formula	symmetry	system	theory	remark	result
C$_2$SiN$_4$	Cc, no. 9	+2.25% shear strain between [010] and [001]	DFT-PBE	doubtful: the k-points may have missed a band edge, or a crossing of bands	calculated band gap 1.55 eV
Ba4HfZrTi2O12	Amm2	+2% biaxial strain in the (100) plane	DFT-PBE	-	cell parameter a 8.066 Å; length of lattice vector b 8.430 Å; c-axis length 8.584 Å; ρ$_{calc}$ 6.298 g/cm^3; nearest-neighbor distance averaged over all atoms 2.154 Å; shortest Zr–neighbor distance in the first coordination shell 2.093 Å
Mo$_2$SnTe$_6$	P$\bar{3}$m1, no. 164	-	r2SCAN+rVV10	doubtful: the average over energy may be far from the value at the Fermi level itself, and can even change the other way	density of states within about 0.2 eV of the Fermi energy 0.588 states/eV per atom
ordered Ba$_{0.5}$Sr$_{0.5}$F$_2$	Fd$\bar{3}$m, no. 227	-	SevenNet-0+D3(BJ) (machine-learned potential)	-	cell volume per atom 18.5 Å³/atom
Sn$_2$Mn$_3$V$_3$	Pm, no. 6	-	DFT (LDA)	-	magnetic moment per atom 0.34 μ_B/atom
FeNa$_2$CsO$_3$	Pmmn, no. 59	-	PBE+U	-	max. atomic spin moment m$_s$ 4.070 μ_B
Al$_{10}$WTi	P312, no. 149	-	EAM (force field)	-	compression modulus 68 GPa
C15 NaAu$_2$	-	-	DFT-r2SCAN	-	density of states within about 0.2 eV of the Fermi energy 0.239 states/eV per atom